First-principles data

* CsGaHSb (P3m1): r²SCAN+D4 ΔEf -0.4 eV per atom